Relaxed structures from a DFT study of Au on Si's site next to interstitial Si in Si (Fd-3m)

They can include metastable forms and reference structures, such as a clean host or a free molecule. Learned potentials proposed many of the starting structures, and made any amorphous part.

A periodic cell (AuSi216, charge -1), relaxed in HSE06:
217
Lattice="16.3327 0 0 0 0 16.3327 0 -16.3327 0" pbc="T T T"
Si 11.57 -15.653 0.679
Si 0.682 -15.647 0.685
Si 6.138 -15.65 0.693
Si 3.405 -12.918 0.693
Si 8.849 -12.93 0.68
Si 14.292 -12.931 0.679
Si 0.681 -10.208 0.684
Si 6.125 -10.206 0.68
Si 11.569 -10.21 0.68
Si 3.402 -7.485 0.679
Si 8.845 -7.486 0.68
Si 14.289 -7.499 0.693
Si 0.68 -4.769 0.685
Si 6.124 -4.763 0.679
Si 11.556 -4.766 0.693
Si 3.408 -2.041 0.685
Si 8.847 -2.042 0.684
Si 14.286 -2.042 0.685
Si 4.765 -14.29 2.044
Si 10.209 -14.292 2.04
Si 15.653 -14.288 2.043
Si 2.042 -11.563 2.047
Si 7.486 -11.569 2.041
Si 12.931 -11.57 2.04
Si 15.652 -8.853 2.047
Si 4.763 -8.846 2.04
Si 10.208 -8.847 2.041
Si 2.041 -6.129 2.043
Si 7.485 -6.125 2.04
Si 12.929 -6.126 2.044
Si 4.768 -3.402 2.043
Si 10.202 -3.403 2.047
Si 15.652 -3.403 2.041
Si 2.042 -0.68 2.041
Si 7.492 -0.68 2.047
Si 12.927 -0.682 2.043
Si 3.403 -15.652 3.404
Si 8.847 -15.651 3.402
Si 14.291 -15.652 3.401
Si 0.681 -12.926 3.402
Si 6.125 -12.93 3.404
Si 11.569 -12.93 3.4
Si 3.404 -10.208 3.402
Si 8.847 -10.208 3.402
Si 14.29 -10.208 3.402
Si 0.681 -7.49 3.402
Si 6.125 -7.486 3.401
Si 11.569 -7.486 3.404
Si 3.403 -4.764 3.401
Si 8.847 -4.765 3.402
Si 14.291 -4.764 3.404
Si 0.681 -2.042 3.402
Si 6.129 -2.042 3.402
Si 11.565 -2.042 3.402
Si 2.041 -14.288 4.761
Si 7.485 -14.292 4.764
Si 12.929 -14.29 4.76
Si 4.763 -11.57 4.764
Si 10.208 -11.569 4.763
Si 15.652 -11.563 4.758
Si 2.042 -8.853 4.757
Si 7.486 -8.847 4.764
Si 12.931 -8.846 4.764
Si 4.765 -6.126 4.761
Si 10.209 -6.124 4.764
Si 15.653 -6.129 4.761
Si 2.042 -3.403 4.764
Si 7.492 -3.403 4.757
Si 12.926 -3.402 4.761
Si 4.768 -0.682 4.762
Si 10.202 -0.68 4.757
Si 15.652 -0.68 4.764
Si 6.124 -15.653 6.126
Si 0.68 -15.647 6.119
Si 11.556 -15.65 6.111
Si 3.402 -12.931 6.125
Si 8.845 -12.93 6.124
Si 14.289 -12.917 6.111
Si 0.681 -10.208 6.121
Si 6.125 -10.21 6.124
Si 11.569 -10.206 6.124
Si 3.405 -7.499 6.112
Si 8.849 -7.486 6.124
Si 14.292 -7.485 6.125
Si 0.681 -4.769 6.12
Si 6.138 -4.766 6.112
Si 11.57 -4.763 6.125
Si 3.408 -2.042 6.12
Si 8.847 -2.042 6.121
Si 14.286 -2.041 6.119
Si 4.761 -14.294 7.488
Si 10.205 -14.29 7.484
Si 15.652 -14.266 7.461
Si 2.041 -11.567 7.482
Si 7.485 -11.57 7.486
Si 12.929 -11.566 7.484
Si 4.765 -8.85 7.484
Si 10.209 -8.846 7.486
Si 15.653 -8.849 7.482
Si 2.042 -6.15 7.46
Si 7.488 -6.126 7.484
Si 12.933 -6.122 7.488
Si 4.789 -3.403 7.461
Si 10.206 -3.402 7.482
Si 15.648 -3.407 7.468
Si 2.046 -0.676 7.468
Si 7.488 -0.682 7.482
Si 12.905 -0.68 7.46
Si 3.4 -15.655 8.849
Si 8.846 -15.652 8.846
Si 14.22 -15.582 8.775
Si 0.68 -12.925 8.841
Si 6.124 -12.931 8.847
Si 11.556 -12.917 8.844
Si 3.403 -10.209 8.846
Si 8.847 -10.208 8.845
Si 14.291 -10.207 8.846
Si 0.681 -7.491 8.842
Si 6.138 -7.499 8.844
Si 11.57 -7.485 8.847
Si 3.475 -4.837 8.774
Si 8.848 -4.764 8.846
Si 14.294 -4.761 8.849
Si 0.681 -2.042 8.801
Si 6.13 -2.042 8.842
Si 11.564 -2.041 8.841
Si 2.124 -3.485 10.126
Si 15.573 -0.601 10.128
Si 2.046 -14.274 10.203
Si 7.488 -14.288 10.209
Si 12.905 -14.266 10.207
Si 4.768 -11.567 10.209
Si 10.202 -11.563 10.207
Si 15.652 -11.57 10.207
Si 7.492 -8.853 10.207
Si 2.042 -8.846 10.207
Si 12.927 -8.849 10.209
Si 4.789 -6.15 10.208
Si 10.206 -6.129 10.209
Si 15.648 -6.142 10.203
Si 7.485 -3.403 10.207
Si 12.913 -3.407 10.203
Si 4.781 -0.676 10.203
Si 10.209 -0.68 10.207
Si 0.681 -15.607 11.569
Si 6.13 -15.647 11.569
Si 11.564 -15.647 11.568
Si 3.408 -12.925 11.569
Si 8.847 -12.926 11.569
Si 14.286 -12.925 11.568
Si 0.681 -10.208 11.569
Si 6.129 -10.208 11.569
Si 11.565 -10.208 11.569
Si 3.408 -7.491 11.568
Si 8.847 -7.49 11.569
Si 14.286 -7.491 11.569
Si 0.681 -4.81 11.569
Si 6.13 -4.769 11.568
Si 11.564 -4.769 11.569
Au 0.681 -2.045 11.568
Si 3.449 -2.042 11.568
Si 8.847 -2.042 11.569
Si 14.245 -2.042 11.569
Si 4.789 -14.267 12.93
Si 10.206 -14.287 12.929
Si 15.648 -14.274 12.934
Si 2.042 -11.57 12.93
Si 7.492 -11.563 12.93
Si 12.926 -11.567 12.929
Si 10.202 -8.853 12.93
Si 4.768 -8.849 12.929
Si 15.652 -8.846 12.93
Si 12.905 -6.15 12.93
Si 2.046 -6.142 12.934
Si 7.488 -6.129 12.929
Si 4.781 -3.407 12.934
Si 10.209 -3.403 12.93
Si 7.485 -0.68 12.93
Si 12.913 -0.676 12.934
Si 15.571 -3.484 13.011
Si 2.122 -0.601 13.01
Si 8.848 -15.652 14.291
Si 14.294 -15.655 14.288
Si 0.681 -12.925 14.296
Si 6.138 -12.917 14.293
Si 11.57 -12.931 14.29
Si 3.403 -10.207 14.291
Si 8.847 -10.208 14.292
Si 14.291 -10.209 14.291
Si 0.68 -7.491 14.296
Si 6.124 -7.485 14.29
Si 11.556 -7.499 14.293
Si 3.4 -4.761 14.288
Si 8.846 -4.764 14.291
Si 0.68 -2.042 14.336
Si 6.13 -2.041 14.296
Si 11.564 -2.042 14.296
Si 3.474 -15.581 14.362
Si 14.219 -4.837 14.363
Si 12.933 -14.294 15.649
Si 4.761 -6.122 15.649
Si 2.042 -14.267 15.677
Si 7.489 -14.29 15.653
Si 4.765 -11.567 15.653
Si 10.209 -11.57 15.651
Si 15.653 -11.567 15.656
Si 2.041 -8.849 15.655
Si 7.485 -8.846 15.651
Si 12.929 -8.85 15.653
Si 15.652 -6.15 15.677
Si 10.206 -6.126 15.653
Si 2.046 -3.407 15.669
Si 7.488 -3.402 15.656
Si 12.905 -3.403 15.677
Si 4.789 -0.681 15.677
Si 10.206 -0.682 15.656
Si 15.648 -0.676 15.669
